At the r²SCAN+rVV10 level, Cs3S5 [P1] shows a ΔE_f of -0.9 eV per atom.

At the BEEF-vdW level, PaAl4 [I4/mmm] shows a ΔE_f of -0.2 eV per atom.

According to r2SCAN meta-GGA, InSbO4 [P2_1/c] has an ε_elec from r2SCAN of 4.14.

According to HSE06+D3, Tl3SbTeSe2 [P212121] has a ΔE_f of -0.3 eV per atom.

According to HSE06 hybrid DFT, Ruddlesden-Popper SrLa2Al2O7 has a calculated band gap of 4.4 eV.

At the DFT code (r²SCAN) level, the TiN/2.75 nm HfO2/0.4 nm SiO2 gate stack (cap plane: 2 Sc, O-plane vacancies: 3, contact-plane vacancies: 4) shows a threshold voltage of 0.582 V, a base-10 logarithm of the gate leakage current density of -8.24 A/cm², a 2D carrier density in the channel of 1.80 10¹²/cm² and a WF_eff of 4.79 eV.

At the r2SCAN meta-GGA level, ErCuAs2 [P4/nmm] shows a ΔE_f of -0.9 eV per atom.

According to rev-vdW-DF2, a (100)-oriented surface of anti-K2NiF4-type K4OBr2 has a surface energy σ of 0.2 J m-2.

According to HSE06 hybrid DFT, Sm2Bi4O9 [P2] (remark: 4f moments left out) has a net magnetic moment μ of 0.0 μB per atom.

According to the Hubbard-I limit (on PBEsol, with multiplets scaled as the lanthanides' are), NpCu2As2 [P-3m1] has a f-ion valence in the Hubbard-I approximation of 3 and a Hubbard-I charge-transfer energy Δ_CT (filled bands → f shell) of 3.6 eV.

At the HSE06 trap levels in multiphonon rate equations with Poisson's equation level, threefold N beside Nb in HfO2, 2 nm on 1.3 nm of SiO2 shows a log₁₀ ΔV_GS(th) (mV) of -0.816.

According to DFT (PBE), a (0001)-oriented surface of BaTh2Au2Si4 [P-6m2] has a surface energy σ of 0.8 J m-2.

At the r2SCAN meta-GGA level, RaPdZn [P4/nmm] shows a net magnetic moment μ of 0.0 μB per atom.

According to r2SCAN meta-GGA, Mo5N6 [P6_3/mcm] has a volume of 10 Å^3/atom.

According to r²SCAN+rVV10, Ac2Ni2Hg [Cmmm] has a net magnetic moment μ of 0.0 μB per atom.

According to VASP (r²SCAN), strained Si:As (N_As = 1.3×10¹⁴ cm⁻³, ε = +0.315%) has an E_B of 34.7 meV, a ⟨r²⟩^(1/2) of 3.21 nm and a temperature of free-carrier freeze-out of 49.1 K.

At the DFT code (r²SCAN) level, MoSe2, doped with 10^19.6 cm⁻³ Nb, grown at 900 °C with anion share 0.3 and 10^−3.5 bar of hydrogen, annealed at 425 °C (remark: an upper limit) shows a log10(compensating charge concentration [cm^-3]) of 12.

At the DFT code (r²SCAN) level, cation-first GaP on +1% strained Si (remark: positive if it keeps its carrier in the second material) shows a valence band offset (VBO) of 0.737 eV and a CBM offset of 0.348 eV.

According to our DFT code (r²SCAN), GaP with 33% GaAs, doped with 10^17.5 cm⁻³ Be, grown at 900 °C with anion share 0.5 (remark: an upper limit) has a log10(compensating charge concentration [cm^-3]) of 12.

At the spin-polarised PBE level, Fe Σ3(112) with two Zr shows a grain boundary energy (GBE) of -0.502 J m-2, an E_seg of -0.601 eV per solute, a segregation energy ΔE_seg for the least favourably bound solute atom of -0.840 eV and a GB excess volume of 2.30 Å.

At the DFT code (r²SCAN) level, MoS2 with 10% WS2, doped with 10^20.5 cm⁻³ Nb, grown at 800 °C with anion share 1 and 10^−2 bar of hydrogen, annealed at 500 °C (remark: hydrogen from H2 or its compound with the anion, whichever gives it the lower chemical potential) shows a log₁₀ of the valence-band hole concentration in cm⁻³ of 20.50, an acceptor level measured from the valence-band edge of 0.0992 eV and a dopant supersaturation of 0.0169 eV.

According to PBEsol barriers and modes in the five-frequency model, Au in Cu at 410 °C and −0.9 GPa (remark: positive pressure is hydrostatic tension) has a log₁₀ D_solute (cm²/s) of -17.17.

According to DFT (PBE), LaZrNb8 [P4/nmm] has a calculated band gap of 0.0 eV.

At the DFT (PBE) level, gold deposited at 0.2 monolayers per second on the (100) surface of palladium held at 310 K and −2% strain shows a migration barrier over a descending step of 0.483 eV.

According to r2SCAN meta-GGA, Ir2AgZn2B2 [I4/mmm] has a ρ_calc of 12.30 g cm⁻³, an E_hull (compound itself excluded from the hull) of 14 meV per atom, a cohesion energy of 4.89 eV per atom and a DOS at the Fermi level of 0.18 per eV per atom.

At the r2SCAN meta-GGA level, MoS2: monolayer MoS2 with 1 Mo, 1 O and 2 H added, structure c6f761 shows a net change in energy since the start of -2.62 eV.

At the DFT (PBE) level, ThNi [P21/m] shows a net magnetic moment μ of 0.0 μB per atom.

According to BEEF-vdW, with faces that a learned potential relaxed and DFT didn't, Zr2HSe [P3m1] (face: (0 0 1)) has an energy of formation of a 5 nm nanocrystal based on surface slabs optimised with an ML potential instead of DFT of -0.519 eV per atom.

At the HSE06 hybrid DFT level, CuAu-ordered GaAlAs2 [P-4m2] shows a calculated band gap of 1.9 eV.

According to HSE06 hybrid DFT, WOS2 [C222_1] has a calculated band gap of 2.0 eV.

According to r2SCAN meta-GGA, LaGeSbO6 [P312] has a ρ_calc of 5.97 g cm⁻³, an E_hull (compound itself excluded from the hull) of -37 meV per atom and a cohesion energy of 5.41 eV per atom.

According to r²SCAN+rVV10, a (100)-oriented surface of B19 TiAu martensite has an electron work function of 4.5 eV.